Simulation summary

A neutral missing Zn atom (site 2 of 3) in rhombohedral ordered Mg0.4Zn0.6O in R3m (30-atom cell) was studied in DFT (PBE), where its mean radial displacement of the defect's first coordination shell (positive outward) equals 0.243 Å and its maximum host-atom displacement Δr_max equals 0.264 Å.

cubic hafnium orthosilicate(110) in F-43m (11.7 Å film) was studied in DFT (LDA), where its CBM depth below vacuum equals 5.05 eV.

orthorhombic Be3ZnO4(110) in Amm2 (3.9 Å film) was studied in DFT (PBEsol), where its mean nearest-neighbor separation equals 1.575 Å, its separation of the film's two opposite outermost atomic planes equals 3.791 Å and its minimum interatomic distance equals 1.462 Å.

orthorhombic tin carbide(001) in Pnnm (7.1 Å film) was studied in PW91, where its work function φ equals 4.53 eV.